Simulation summary

KLiTlP (space group R3m) | PET-OMAD-S (machine-learned potential) | isotropic shear modulus μ (Hill approximation): 11.81 GPa | polycrystalline Young's modulus (Hill): 30.24 GPa | elastic constant C<sub>11</sub>: 48.27 GPa | elastic constant C<sub>12</sub>: 21.09 GPa | elastic constant C<sub>13</sub>: 11.56 GPa | elastic constant C<sub>33</sub>: 30.37 GPa
FeCo3Ni (space group P21/m) | EAM (force field) | isotropic shear modulus μ (Hill approximation): 58.02 GPa | polycrystalline Young's modulus (Hill): 155.8 GPa | VRH Poisson's ratio: 0.343 | polycrystalline longitudinal elastic wave velocity v<sub>l</sub>: 5.293 km/s | speed of sound (shear waves, polycrystal): 2.587 km/s | Debye characteristic temperature from elastic data: 387.2 K